Calculated properties

* Zn6PtRhSr2 [Fm-3m]: r²SCAN absorption of a small sphere in water (400 to 700 nm) 14 μm²/μm³, absorption of a small sphere in water (700 to 1350 nm) 11 μm²/μm³
* ZnBeGe2As4 [I-4]: r²SCAN field gradient Vzz (Be) 0.023 ×10²¹ V/m², field gradient's asymmetry (Be) 0.00, quadrupole coupling size (Be) 0.029 MHz, highest NQR line (Be) 0.014 MHz, field gradient Vzz (Zn) -0.31 ×10²¹ V/m², field gradient's asymmetry (Zn) 0.00
* SnGaRh4Sc2 [R-3m]: r²SCAN reflectance (450 nm) 43 %, reflectance (550 nm) 41 %, reflectance (633 nm) 51 %, reflectance (650 nm) 52 %
* Ni2VTe2Se [P21/m]: r2SCAN+rVV10 mean Bader basin volume (Ni) 12.5 Å³, mean Bader basin volume (V) 10.5 Å³, mean Bader basin volume (Te) 31.4 Å³, mean Bader basin volume (Se) 29.7 Å³
* RuK3O4F [I4/mcm]: HSE06 calculated band gap 2.7 eV
* PdFe4Cr [F-43m]: r²SCAN nearest neighbours (Fe–Fe) 2.40 Å, nearest neighbours (Cr–Fe) 2.81 Å, nearest neighbours (Fe–Pd) 2.81 Å
* ordered Mg0.25Cd0.5Zn0.25Te [I-4]: r2SCAN+rVV10 distance to the next valence band 0.00 eV
* C13H8Br2O [Ccc2]: r²SCAN r2SCAN gap without the coupling 3.01 eV
* Ir2NiYB [P4/mmm]: r²SCAN field gradient Vzz (Y) -4.56 ×10²¹ V/m², field gradient's asymmetry (Y) 0.00, field gradient Vzz (Ni) 3.99 ×10²¹ V/m², field gradient's asymmetry (Ni) 0.00, quadrupole coupling size (Ni) 15.6 MHz, highest NQR line (Ni) 7.82 MHz
* C20H20Cu5N6O14 [P-1]: r2SCAN+rVV10 other spins edge below the valence band top 0.08 eV, other spins edge above the conduction band bottom 0.46 eV
* SnAl2Mg5 [I4/mcm]: r²SCAN formation energy 0.0 eV per atom
* Sc6Sn2B [Fm-3m]: r²SCAN log moment slope with log volume 1.02, hydrostatic bulk modulus 74.1 GPa
* cobalt pyroarsenate (Co2As2O7) [Cm]: r2SCAN+U shifted to the HSE06 gap refractive index at long wavelengths 1.87, electronic permittivity 3.48, refractive index at 589 nm 1.90, birefringence at long wavelengths 0.015, birefringence at 589 nm 0.017, Abbe number 35
* Co16Mg6Si7 [Fm-3m]: r²SCAN states at the Fermi level per eV per atom of its element (Co 3d) 0.87, states at the Fermi level per eV per atom of its element (Si 3p) 0.21
* In3Hf5B [P6_3/mcm]: r²SCAN resistivity times mean free path along worst axis 70.3 ×10⁻¹⁶ Ω m²
* PtPdRhNb [I-4m2]: r²SCAN formation energy -0.6 eV per atom
* Ta6Fe2Ba3O21 [C2/c]: r2SCAN+U electron density of states mass 2.5 m_e, effective density of conduction states at 300 K 9.7e+19 per cm³, distance to the next conduction band of its spin 0.13 eV, hole mass 4.3 m_e, hole density of states mass 5.0 m_e, effective density of valence states at 300 K 2.8e+20 per cm³
* Sn2In3Mg4 [P-1]: r²SCAN colour CIELAB (L*) 93, colour CIELAB (a*) -1, colour CIELAB (b*) -1, colour CIELAB (C*) 1
* Ru2NiSrO8 [C2/m]: r2SCAN+U largest spin moment within a sphere 1.58 μB
* Sn4Cu3O12 [Im-3]: r²SCAN volume 11 Å³ per atom
* HgCuAgGeTe4 [I-4]: r2SCAN+rVV10 volume 30 Å³ per atom
* Cu12PtPd3 [P4/mmm]: r²SCAN volume 12 Å³ per atom
* Pu3RbCs4O12 [I4/mmm]: r2SCAN+U volume 18 Å³ per atom
* Sc4Ni5Zn [P4/mmm]: r²SCAN field gradient Vzz (Zn) 0.50 ×10²¹ V/m², field gradient's asymmetry (Zn) 0.00, quadrupole coupling size (Zn) 1.48 MHz, highest NQR line (Zn) 0.443 MHz